* Ga4 Hg1 P4 Te1 [R3m, #160], biaxially strained by -3.6% in the (0001) plane: HSE06 energy relative to the unstrained cell 31.92 meV/atom, mean in-plane stress, positive in tension -6.504 GPa